Simulation summary

## amorphous InGaZnO₄ quenched at 3 K/ps, O atom (bonded to 2 In, 1 Ga and 1 Zn; to 1 In, 1 Ga and 1 Zn without the defect; 3.04 Å from the defect) at an O vacancy holding one H (charge -1; as H on metal; the missing O was bonded to 2 In and 1 Zn; nearest metals Zn at 1.4 Å, Ga at 1.5 Å, In at 2.4 Å, Zn at 2.9 Å and Zn at 3.5 Å)
HSE06 on r²SCAN geometries results
remark: such values missed their lab check; a learned potential made the glass; metals trap two of the electrons, and in HSE06 such forms are almost never as stable as charge +1; the sign means little, as η is near 1
nuclear quadrupole coupling constant C_Q of ¹⁷O: -3.49 MHz